Simulation summary

| Compound | Space group | System | Method | Result |
|---|---|---|---|---|
| CsMn2B2 | I4/mmm | using the CsMn2P2 cell parameters | DFT-PBE | mean NN distance 2.376 Å; average distance from the B site to its 4 nearest neighbors 2.017 Å |
| BiAs3Se2Te4 | Imm2 | - | DFT-PBEsol | average DOS within approximately ±0.2 eV of the Fermi level 0.513 states/eV per atom |